Calculated properties

low-density amorphous InGaZnO<sub>4</sub> (4.75 g/cm³), O atom (of a hydroxyl; neighbours Zn at 2.08 Å (which has 4 O), In at 2.20 Å (5 O), In at 2.21 Å (6 O); H at 0.975 Å; 0.98 Å from the defect) at interstitial H (charge -1; as a hydroxyl; nearest metals In at 2.5 Å, Zn at 2.5 Å, In at 2.8 Å, Ga at 2.9 Å and In at 3.0 Å) | r2SCAN (remark: not checked against measurements; a learned potential made the glass; metals trap two of the electrons, and in HSE06 such forms are almost never as stable as charge +1; without the cell's charged background, about 0.2 eV higher per unit of positive charge; with the core hole its sign may differ) | initial-state O 1s core-level shift (CLS) from the mean O binding energy in the defect-free film: 0.91 eV | initial-state O 1s core-level binding energy shift relative to the same atom in the defect-free structure: 0.81 eV